Calculated properties

Q: What does LDA give for a (110)-oriented surface of Ag8Zn2Ga (space group C2/m) (thickness t = 7.8 Å) (remark: doubtful: it includes the strain energy of another functional's geometry)?
A: The surface energy is 1.3 J/m2.

Task: estimate the r2SCAN result for a (10-10)-oriented surface of RhPd (space group P-3m1) (thickness t = 9.4 Å).
Answer: surface energy 1.8 J/m2

Q: What does r2SCAN give for the (110) surface of Ta2NbWC4 (space group P4mm) (8.8 Å film)?
A: The surface energy is 1.5 J/m2.

Q: What does CHGNet 0.3.0 (machine-learned potential) give for a (100)-oriented surface of VHfTaO6 (space group P42nm) (thickness t = 9.5 Å)?
A: The surface energy is 0.9 J/m2.

Q: What does PBEsol give for a (10-10)-oriented surface of MgCuSb (space group P63mc) (thickness t = 3.7 Å)?
A: The surface energy is 0.9 J/m2.

Task: estimate the HSE06 result for the (100) surface of V5Al3 (space group I-4m2) (7.4 Å film) (remark: doubtful: it includes the strain energy of another functional's geometry).
Answer: surface energy 2.5 J/m2

Q: What does HSE06 give for a (0001)-oriented surface of NiSnSb (space group R-3m) (thickness t = 14.1 Å) (remark: doubtful: it includes the strain energy of another functional's geometry)?
A: The surface energy is 0.4 J/m2.

Q: What does r2SCAN give for a (100)-oriented surface of NbCo5 (space group Cmmm) (thickness t = 7.1 Å)?
A: The surface energy is 2.5 J/m2.

Q: What does LDA give for a (100)-oriented surface of RbK2H2F (space group I4/mmm) (thickness t = 7.9 Å) (remark: doubtful: it includes the strain energy of another functional's geometry)?
A: The surface energy is 0.4 J/m2.

Q: What does HSE06 give for a (110)-oriented surface of V3Au2 (space group I4/mmm) (thickness t = 4.3 Å) (remark: doubtful: it includes the strain energy of another functional's geometry)?
A: The surface energy is 1.7 J/m2.

Task: estimate the WC result for a (100)-oriented surface of ZrNbNO3 (space group P21) (thickness t = 10.0 Å) (remark: doubtful: it includes the strain energy of another functional's geometry).
Answer: surface energy 1.3 J/m2

Task: estimate the r2SCAN result for a (10-10)-oriented surface of HfCoAl (space group P-62m) (thickness t = 17.7 Å).
Answer: surface energy 2.4 J/m2

Q: What does PBEsol give for the (001) surface of Au3Ag2Sn2 (space group C2/m) (12.7 Å film)?
A: The surface energy is 0.8 J/m2.

Q: What does PBEsol give for a (11-20)-oriented surface of PtNi2Cu3 (space group P3m1) (thickness t = 3.9 Å)?
A: The surface energy is 2.2 J/m2.

Q: What does MACE-MPA-0 (machine-learned potential) give for the (100) surface of PrSn2 (space group Cmmm) (4.5 Å film)?
A: The surface energy is 0.7 J/m2.

Q: What does HSE06 give for the (100) surface of CoGa2 (space group I4/mmm) (5.9 Å film) (remark: doubtful: it includes the strain energy of another functional's geometry)?
A: The surface energy is 1.4 J/m2.